| formula | space group | case | method | remark | result |
|---|---|---|---|---|---|
| Mg5FeNi2O8 | P4/mmm | - | r²SCAN | not the ground state | ρ 4.687 g cm⁻³; mean nearest-neighbour distance 2.079 Å; cell length a 4.232 Å; lattice constant c 8.362 Å; average Fe-site bond length (6 nearest neighbors) 2.105 Å |
| YPdSi | P63/mmc | - | GGA-PBEsol | - | ρ 6.584 g cm⁻³; mean nearest-neighbour distance 2.656 Å; cell length a 4.265 Å; lattice constant c 7.154 Å; average Pd-site bond length (3 nearest neighbors) 2.462 Å |
| NbGe2O6 | P-31m | - | r²SCAN | - | ρ 6.059 g cm⁻³; mean nearest-neighbour distance 1.919 Å; cell length a 4.874 Å; lattice constant c 4.451 Å; average Nb-site bond length (6 nearest neighbors) 2.061 Å |
| RhPtNiGa | F-43m | +0.75% biaxial strain in the (110) plane | GGA-PBEsol | - | ρ 13.36 g cm⁻³; mean nearest-neighbour distance 2.568 Å; shortest Rh–neighbor distance in the first coordination shell 2.567 Å; longest center-to-vertex distance in the Rh coordination polyhedron 2.597 Å; strain along the (110) plane normal -0.712 % |
| Mg2Zn2STe3 | R3m | - | r²SCAN | - | ρ 4.317 g cm⁻³; mean nearest-neighbour distance 2.587 Å; cell length a 4.307 Å; lattice constant c 42.68 Å; average Mg-site bond length (4 nearest neighbors) 2.697 Å |
| La9Ni2Sn3 | P-3m1 | - | r²SCAN | - | ρ 6.594 g cm⁻³; mean nearest-neighbour distance 2.882 Å; cell length a 7.424 Å; lattice constant c 9.094 Å; average Ni-site bond length (6 nearest neighbors) 2.673 Å |
| ordered In0.5Ga0.5P | P3m1 | - | r²SCAN | - | ρ 4.461 g cm⁻³; mean nearest-neighbour distance 2.413 Å; cell length a 4.000 Å; lattice constant c 6.620 Å; average P-site bond length (4 nearest neighbors) 2.462 Å |
| Zr6P3Se4S2 | C2/m | - | r²SCAN+D3(BJ) | - | ρ 5.176 g cm⁻³; mean nearest-neighbour distance 2.608 Å; cell length a 6.425 Å; unit-cell edge length b 11.13 Å; lattice constant c 9.390 Å; ∠(a, c) of the conventional cell 102.9 deg |
| ZrTaGeSn | P3m1 | - | r²SCAN | - | ρ 9.119 g cm⁻³; mean nearest-neighbour distance 2.687 Å; cell length a 3.779 Å; lattice constant c 27.30 Å; average Ge-site bond length (6 nearest neighbors) 2.622 Å |
| SnAu2Br8 | P-1 | - | r²SCAN+D3(BJ) | - | ρ 5.815 g cm⁻³; mean nearest-neighbour distance 2.500 Å; cell length a 5.808 Å; unit-cell edge length b 7.794 Å; lattice constant c 8.028 Å; d_avg (Br site to first-shell neighbours) 2.588 Å |
| NaSnCl3 | Pm | - | HSE | - | ρ 2.453 g cm⁻³; mean nearest-neighbour distance 2.676 Å; cell length a 5.684 Å; unit-cell edge length b 4.319 Å; lattice constant c 7.061 Å; ∠(a, c) of the conventional cell 104.4 deg |
| AlGaO3 | C2/c | - | HSE | - | ρ 4.905 g cm⁻³; mean nearest-neighbour distance 1.842 Å; cell length a 9.345 Å; unit-cell edge length b 8.473 Å; lattice constant c 5.003 Å; ∠(a, c) of the conventional cell 98.34 deg |